First-principles data

crystal, case, functional, remark, rise of the absorption edge (undoped host with as many electrons in rigid bands) [eV], optical effective mass (undoped host with as many electrons in rigid bands) [m_e], unscreened plasma energy (undoped host with as many electrons in rigid bands) [eV]
"Hf-doped ZnO (P63mc, 2.08% of Zn sites substituted, 8.8×10²⁰ cm⁻³)", "periodic neutral impurities, r2SCAN lattice of the undoped host, spin-orbit coupling neglected", DFT-r2SCAN, the same calculation in HSE06 missed its lab check, 1.648, 0.523, 2.16
rhombohedral InGaZnO₄ (R3m) with Nb substituting for 25% of the In (3.1×10²¹ dopants per cm³), "crystal with Ga and Zn in separate layers, periodic array of neutral dopants, at the undoped r2SCAN lattice, site symmetry 3m, no spin-orbit coupling", TASK on r²SCAN geometries, "the same calculation in HSE06 missed its lab check; another form is close in energy, and other methods may prefer it; dopant states pin the Fermi level, so the carrier count is an estimate", 0.922, 0.402, 1.62